Fe2PtAu3Ir2 (Pmmm); GGA-PBEsol; crystal density 17.95 g/cc; nearest-neighbor distance averaged over all atoms 2.727 Å; cell length a 3.930 Å; b-axis length 3.931 Å; lattice constant c 7.676 Å; average distance from the Au site to its 12 nearest neighbors 2.764 Å